Simulation summary

Formula  System  Functional  Remark  Lowest diagonal component of the elastic dipole tensor in its principal axes, for charge state +2 and a Fermi level at the valence band edge (positive if it swells the crystal) [eV]  Intermediate principal double-force moment of the defect (elastic dipole, positive = expansive), charge +2, Fermi level at the top of the valence band [eV]  Maximum eigenvalue of the elastic dipole tensor P_ij for q = +2 and E_F = E_VBM (positive = expansive) [eV]
monoclinic HfO2  O-site N, global-minimum configuration found for each charge state  r2SCAN  the supercell may bias an open shell's anisotropy; not checked against measurements  0.0  4.9  9.7